| compound | case | method | remark | result |
|---|---|---|---|---|
| hydroxylated MgO(111) with 13.1 of its 13.1 bridging OH groups per nm² replaced by Cl | reaction OH(surface) + HCl(g) → Cl(surface) + H2O(g), surface unit cell of 0.92 nm² | r2SCAN+rVV10 | not checked against measurements; a rebuilt layer, which a real surface needn't reach | integral reaction energy at this coverage, averaged from zero coverage 0.35 eV; coverage-averaged reaction energy, 9.8 nm⁻² → this coverage 0.18 eV |
| clean Ru(0001) surface after uptake of 7.9 S atoms/nm² | reaction 1/2 S2(g) → S(surface), surface unit cell of 0.76 nm² | rev-vdW-DF2//r2SCAN+rVV10 | r2SCAN+rVV10 missed its lab check | integral reaction energy at this coverage, averaged from zero coverage -3.01 eV; coverage-averaged reaction energy, 5.3 nm⁻² → this coverage -2.40 eV |
| hydroxylated anatase TiO2(001) (4.7 terminal OH nm⁻²) after exchange of 1.6 OH nm⁻² for F | reaction OH(surface) + HF(g) → F(surface) + H2O(g), surface unit cell of 1.28 nm² | rev-vdW-DF2//r2SCAN+rVV10 | not checked against measurements; a rebuilt layer, which a real surface needn't reach | integral reaction energy at this coverage, averaged from zero coverage -0.41 eV; coverage-averaged reaction energy, 0.8 nm⁻² → this coverage -0.39 eV |
| initially bare TiN(100), after adsorbing 2.8 H per nm² | reaction 1/2 H2(g) → H(surface), 0.71 nm² cell | r2SCAN+rVV10 | not checked against measurements | integral reaction energy at this coverage, averaged from zero coverage 0.16 eV; coverage-averaged reaction energy, 1.4 nm⁻² → this coverage 0.21 eV |
| initially bare diamond(100), with symmetric dimers (2×1), after adsorbing 23.7 F per nm² | reaction HF(g) → F(surface) + 1/2 H2(g), 1.01 nm² cell | r2SCAN+rVV10 | this method missed its lab check on metals; a rebuilt layer, which a real surface needn't reach; r2SCAN+rVV10's magnetism here may be an artefact | integral reaction energy at this coverage, averaged from zero coverage -0.31 eV |
| 1L MoS2, adsorbed fluorine at an areal density of 11.5 atoms/nm² | reaction HF(g) → F(surface) + 1/2 H2(g), surface unit cell of 1.40 nm² | RPBE//r2SCAN+rVV10 | not checked against measurements; a rebuilt layer, which a real surface needn't reach; its electronic state is in doubt | integral reaction energy at this coverage, averaged from zero coverage 0.97 eV |
| previously adsorbate-free noncrystalline InGaZnO4 surface carrying 12.0 hydrogen adatoms per square nanometer | reaction 1/2 H2(g) → H(surface), surface unit cell of 1.16 nm² | r2SCAN+rVV10 | not checked against measurements; a rebuilt layer, which a real surface needn't reach; one patch of a glass that a learned potential made | integral reaction energy at this coverage, averaged from zero coverage -0.38 eV; coverage-averaged reaction energy, 6.9 nm⁻² → this coverage -0.20 eV |
| clean Au(100) surface after uptake of 17.8 Br atoms/nm² | reaction Br(g) → Br(surface), surface unit cell of 1.34 nm² | r2SCAN+rVV10 | this method missed its lab check; a rebuilt layer, which a real surface needn't reach | integral reaction energy at this coverage, averaged from zero coverage -1.90 eV |
| 4H-SiC(0001), with one H on each top Si atom, after adsorbing 1.0 O per nm² | reaction 1/2 O2(g) → O(surface), surface unit cell of 0.98 nm² | r2SCAN+rVV10 | this method missed its lab check on metals; on the hexagonally stacked one of this polytype's two terraces | integral reaction energy at this coverage, averaged from zero coverage -3.46 eV |
| initially bare Cu(111), after adsorbing 4.6 N per nm² | reaction NH3(g) → N(surface) + 3/2 H2(g), 0.66 nm² cell | r2SCAN+rVV10 | this method missed its lab check; a rebuilt layer, which a real surface needn't reach | integral reaction energy at this coverage, averaged from zero coverage 1.91 eV |
| a-HfO2 (initially 6.7 OH/nm²) with 1.7 OH/nm² replaced by F | reaction OH(surface) + HF(g) → F(surface) + H2O(g), surface unit cell of 1.20 nm² | RPA@PBEsol//r2SCAN+rVV10 | not checked against measurements; one patch of a glass that a learned potential made | integral reaction energy at this coverage, averaged from zero coverage -0.60 eV |
| clean Al(111) surface after uptake of 14.5 Cl atoms/nm² | reaction 1/2 Cl2(g) → Cl(surface), surface unit cell of 0.83 nm² | RPBE//r2SCAN+rVV10 | r2SCAN+rVV10 missed its lab check; a rebuilt layer, which a real surface needn't reach | integral reaction energy at this coverage, averaged from zero coverage -1.85 eV; coverage-averaged reaction energy, 10.9 nm⁻² → this coverage -1.78 eV |
| mixed H/I-terminated Si(100)-(2×1), made from the one-H-per-dimer-atom surface by replacing 6.8 H per nm² with I | reaction H(surface) + 1/2 I2(g) → I(surface) + 1/2 H2(g), surface unit cell of 1.18 nm² | RPBE//r2SCAN+rVV10 | r2SCAN+rVV10 missed its lab check on metals | integral reaction energy at this coverage, averaged from zero coverage -0.41 eV |
| Cl adsorbed on clean GaAs(110), coverage 13.3 nm⁻² | reaction Cl(g) → Cl(surface), surface unit cell of 1.35 nm² | RPBE//r2SCAN+rVV10 | r2SCAN+rVV10 missed its lab check on metals; a rebuilt layer, which a real surface needn't reach | integral reaction energy at this coverage, averaged from zero coverage -2.49 eV |
| initially bare NiAl(110), after adsorbing 26.0 F per nm² | reaction HF(g) → F(surface) + 1/2 H2(g), 0.92 nm² cell | rev-vdW-DF2//r2SCAN+rVV10 | r2SCAN+rVV10 missed its lab check; a rebuilt layer, which a real surface needn't reach | integral reaction energy at this coverage, averaged from zero coverage -1.53 eV |
| F adsorbed on clean Ge(100)-p(2×2) with tilted dimers, 6.3 atoms/nm² | reaction F(g) → F(surface), surface unit cell of 1.28 nm² | rev-vdW-DF2//r2SCAN+rVV10 | r2SCAN+rVV10 missed its lab check on metals | integral reaction energy at this coverage, averaged from zero coverage -4.62 eV |